Simulation summary

amorphous In-Ga-Zn oxide (In:Ga:Zn = 1:3:6), metal with a share of the trapped electrons at an O vacancy (charge 0) by HSE06 on r2SCAN geometries (remark: such values missed their lab check, which had only other elements; a learned potential made the glass; some sites may ionize in a larger cell) -> mean absolute nuclear quadrupole coupling constant C_Q of indium-115 across 5 sites where that atom is indium 287 MHz, min abs(C_Q) for ¹¹⁵In over 5 sites where that atom is In 194 MHz, ¹¹⁵In nuclear quadrupole coupling constant C_Q (absolute value, maximum over 5 indium sites) 361 MHz, standard deviation (1σ) of the magnitude of the ¹¹⁵In quadrupolar coupling constant C_Q over 5 In sites 67 MHz
amorphous InZnO_x (In/Zn = 1/1), nearest metal to an H on metal at an O vacancy holding two H (charge 0) by r2SCAN meta-GGA (remark: such values missed their lab check, which had only other elements; a learned potential made the glass; some sites aren't minima in HSE06; some sites include a lasting rearrangement of the glass) -> mean absolute nuclear quadrupole coupling constant C_Q of indium-115 across 8 sites where that atom is indium 249 MHz, min abs(C_Q) for ¹¹⁵In over 8 sites where that atom is In 102 MHz, ¹¹⁵In nuclear quadrupole coupling constant C_Q (absolute value, maximum over 8 indium sites) 396 MHz, standard deviation (1σ) of the magnitude of the ¹¹⁵In quadrupolar coupling constant C_Q over 8 In sites 91 MHz
amorphous In-Ga-Zn oxide (In:Ga:Zn = 2:1:2), metal with a share of the trapped electrons at an O vacancy (charge 0) by HSE06 on r2SCAN geometries (remark: such values missed their lab check, which had only other elements; a learned potential made the glass; some sites may ionize in a larger cell) -> mean magnitude of the ¹¹⁵In quadrupolar coupling constant C_Q over the 5 sites coordinated by 5 O 159 MHz
amorphous In-Ga oxide (In:Ga = 1:5), metal atom (of those within 4 Å) whose 1s level changes most at an O vacancy (charge +2) by LAK on r2SCAN geometries (remark: such values missed their lab check, which had only other elements; a learned potential made the glass; some sites aren't minima in HSE06; most sites include a lasting rearrangement of the glass) -> mean absolute nuclear quadrupole coupling constant C_Q of indium-115 across 6 sites where that atom is indium 254 MHz, min abs(C_Q) for ¹¹⁵In over 6 sites where that atom is In 164 MHz, ¹¹⁵In nuclear quadrupole coupling constant C_Q (absolute value, maximum over 6 indium sites) 366 MHz, standard deviation (1σ) of the magnitude of the ¹¹⁵In quadrupolar coupling constant C_Q over 6 In sites 86 MHz
amorphous InZnO_x (In/Zn = 2/1), metal with a share of the trapped electrons at interstitial H (charge -1; with two electrons trapped on metals) by HSE06 on r2SCAN geometries (remark: such values missed their lab check, which had only other elements; a learned potential made the glass; most sites may ionize in a larger cell; some sites aren't minima in HSE06; most sites include a lasting rearrangement of the glass; most sites are probably less stable than at charge +1) -> mean absolute nuclear quadrupole coupling constant C_Q of indium-115 across 49 sites where that atom is indium 242 MHz, min abs(C_Q) for ¹¹⁵In over 49 sites where that atom is In 86 MHz, ¹¹⁵In nuclear quadrupole coupling constant C_Q (absolute value, maximum over 49 indium sites) 462 MHz, standard deviation (1σ) of the magnitude of the ¹¹⁵In quadrupolar coupling constant C_Q over 49 In sites 94 MHz, mean magnitude of the ¹¹⁵In quadrupolar coupling constant C_Q over the 10 sites coordinated by 3 O 287 MHz, mean magnitude of the ¹¹⁵In quadrupolar coupling constant C_Q over the 32 sites coordinated by 4 O 243 MHz
a-InGaZnO₄ (cooling rate 3 K/ps), metal with a share of the trapped electrons at interstitial H (charge -1; with two electrons trapped on metals) by LAK on r2SCAN geometries (remark: such values missed their lab check, which had only other elements; a learned potential made the glass; most sites may ionize in a larger cell; some sites aren't minima in HSE06; most sites include a lasting rearrangement of the glass; most sites are probably less stable than at charge +1) -> mean magnitude of the ¹¹⁵In quadrupolar coupling constant C_Q over the 7 sites coordinated by 5 O 224 MHz